r2SCAN meta-GGA predicts that cubic K$_{2}$YO$_{6}$I (space group Fm$\bar{3}$m) (+3% isotropic strain within the (001) plane) has a volume of 14.6 Å³ per atom.
BEEF-vdW gives rhombohedral Ba$_{2}$AuO$_{2}$Br (space group R$\bar{3}$m) a volume of 28.3 Å³ per atom.
SevenNet-0+D3(BJ) (machine-learned potential) gives triclinic CaLaZnNbO$_{6}$ (space group P1) a volume of 12.6 Å³ per atom.
PET-OMat-S+D3(BJ) (machine-learned potential) gives HfSn4S3Se7 (space group P3m1) a volume of 24.5 Å³ per atom.
MACE-MPA-0 (machine-learned potential) gives Zr2Pd3Ag (space group P4mm) a volume of 18.2 Å³ per atom.
GFN1-xTB (tight binding) predicts that monoclinic Be$_{3}$ZnSeTe$_{3}$ (space group Pm) (+1% isotropic strain within the (100) plane) has a volume of 22.5 Å³ per atom.
HISS predicts that Au4Si (space group Im-3m) has a volume of 19.4 Å³ per atom.
HSE06 hybrid DFT predicts that rhombohedral Ga$_{5}$N$_{3}$As$_{2}$ (space group R3m) (at 5 gigapascals) has a volume of 14.9 Å³ per atom.
MS-PBEl gives orthorhombic Y$_{3}$Au$_{3}$Ag$_{3}$Al$_{2}$Ga (space group Imm2) (+3.6% [001] uniaxial strain) a volume of 19.7 Å³ per atom.
DFT-LDA gives orthorhombic K$_{2}$Li$_{2}$ZrTe$_{4}$ (potassium lithium zirconium telluride) (space group C222) a volume of 31.3 Å³ per atom.
HISS predicts that tetragonal NaTbO$_{2}$ (sodium terbium oxide) (space group I4$_{1}$/amd) (-1% isotropic strain within the (001) plane) has a volume of 13.7 Å³ per atom.
r2SCAN meta-GGA predicts that Zn4SSe3 (space group P3m1) (-1% biaxial strain in the (0001) plane) has a volume of 21.6 Å³ per atom.
r2SCAN+D3(BJ) predicts that monoclinic Ge$_{2}$S$_{3}$Te (space group Pm) has a volume of 22.2 Å³ per atom.
HSEsol gives orthorhombic Ag$_{2}$GeTe$_{2}$O (space group Cmc2$_{1}$) a volume of 25.4 Å³ per atom.
LAK gives orthorhombic Sc$_{2}$Se$_{3}$ (scandium(III) selenide) (space group Immm) (+1% [010] uniaxial strain) a volume of 25.6 Å³ per atom.
HSE06 hybrid DFT gives Mg2Rh3In (space group Cmmm) (-1.5% uniaxial strain along [100]) a volume of 15.2 Å³ per atom.